Calculated properties

* CaMgSi2O6 (amorphous), one triplet O2 molecule: rev-vdW-DF2 on r²SCAN+rVV10 geometries (remark: not checked against measurements; a learned potential made the glass; the search can miss sites where the gas takes an electron or reacts) energy of solution at the energetically preferred site (w.r.t. the free gas, negative means bound, median of 5 model cells) 0.42 eV